Calculated properties

1. CaCrO4 (I41/amd, no. 141): r²SCAN energy of formation -2.53 eV per atom [expt.: formation enthalpy = -1379 kJ/mol (298.15 K)]
2. YGa2 (P6/mmm), (10-11) surface: GGA-PBE work function 4.05 eV
3. aluminum-doped 4H-SiC with a doping concentration of 10^20.5 cm⁻³, annealed at 1675 °C after growth at 2200 °C, an anion share of 1 and a hydrogen pressure of 10^−4 bar: our DFT code (r²SCAN) (remark: hydrogen from H2 or its compound with the anion, whichever gives it the lower chemical potential) log10 of the holes per cm³ 20.50, log10 of the solubility per cm³ 20.65, supersaturation -0.153 eV
4. fourfold-coordinated F adjacent to Y in a 2 nm HfO2 film on 1.4 nm of SiO2: VASP (PBEsol, Makov-Payne) log10 of the threshold drift in mV -0.703, log10 of the gate leakage in A/cm² -3.33, log10 of the telegraph noise in µV 1.90